Computed values

asymmetric 26.5° grain boundary (7 -12 4)/(-13 -6 2) (Σ19) in fcc Cu by PBEsol + Landauer transport (remark: the same calculation in r2SCAN missed its lab check; may depend on the cell's size; may not be converged) => specific resistance 0.186 fΩ m², mean electron reflection probability (incident from the (7 -12 4) grain) 17.2 %, mean electron reflection probability (incident from the (-13 -6 2) grain) 18.0 %, Landauer conductance per area 0.9470 ×10¹⁵ S/m²
Σ85 (13 1 0)[001] symmetric tilt grain boundary in bcc Mo by LAK + Landauer transport (remark: the same calculation in r2SCAN missed its lab check) => specific resistance 0.303 fΩ m², mean electron reflection probability 26.6 %, Landauer conductance per area 0.8783 ×10¹⁵ S/m²
the fcc Rh(111) / about 10 Å of melt-quenched Ti3SiN4 / fcc Rh(111) junction, the lowest in energy of 3 small samples, listed from the bottom up, close-packed rows parallel, the two leads aligned by LAK + Landauer transport (remark: the same calculation in r2SCAN missed its lab check on sharp joins of pure metals; a learned potential made the glass) => specific resistance 11.0 fΩ m², mean electron reflection probability 96.1 %, Landauer conductance per area 0.08754 ×10¹⁵ S/m²
Σ17 (530)[001] symmetric tilt grain boundary in rock-salt TiN by r²SCAN + Landauer transport (remark: this method missed its lab check on pure metals' clean boundaries; may not be converged) => specific resistance 0.881 fΩ m², mean electron reflection probability 52.1 %, Landauer conductance per area 0.5920 ×10¹⁵ S/m²